Computed values

Crystal, Space group, System, Functional, Result, measured
TlPb, R-3m, -, r²SCAN, cell volume per atom 31 Å3/atom, -
zinc-blende CdSe, F-43m, temperature: 300, GGA-PBEsol, "lattice thermal conductivity along the most conductive direction at 300 K from the Boltzmann transport equation with PBEsol 8.49 W/(m·K); orientation-averaged κ_ph at 300 K with all elements monoisotopic, from PBEsol Boltzmann transport 8.81 W/(m·K); τ_4ph⁻¹/τ_tot⁻¹ of heat-carrying modes (300 K, BTE, PBEsol) 44.0 %; MFP above which phonons contribute half of κ_L at 300 K from the Boltzmann transport equation with PBEsol 187.7 nm; κ_lat (a axis, 300 K, PBEsol BTE) 8.49 W/(m·K); PBEsol phonon thermal conductivity in the b direction at 300 K from Boltzmann transport theory 8.49 W/(m·K)", "CdSe (hexagonal, point group 6mm, P63mc): thermal conductivity 6.2 W/(m K) (single crystal, in the basal plane, 293 K)"
SmPdGe, Pnma, -, linear response in r2SCAN, total EPC strength 0.689, -
Ca3Se2S (33-1) surface, Cc, -, r2SCAN+rVV10, surface energy per unit area 0.6 J/m2, -